1. α-cristobalite SiO2(101) with 4.9 single silanols per nm², reaction In-O-H* + Zr(NMe2)4 → In-O-Zr(NMe2)3* + HNMe2 (next cycle's ligand exchange; following O-H* + InMe3 → O-InMe2* + CH4 and then O-InMe2* + H2O → O-InMe(OH)* + CH4 and then O-InMe(OH)* + H2O → O-In(OH)2* + CH4; the grafted In is bonded to one O and one OH of the surface), 1.63 nm² cell: transition-state theory on RPBE//r2SCAN+rVV10 (remark: r2SCAN+rVV10 missed its lab check on barriers; a barrierless path may exist; a lower path may exist; the starting surface has a lower form) log10 k for the surface reaction of the adsorbed reactant (k in s⁻¹, 100 °C) 10.1, log10 k for the surface reaction of the adsorbed reactant (k in s⁻¹, 200 °C) 10.4, log10 k for the surface reaction of the adsorbed reactant (k in s⁻¹, 300 °C) 10.6, log10 k for the surface reaction of the adsorbed reactant (k in s⁻¹, 400 °C) 10.7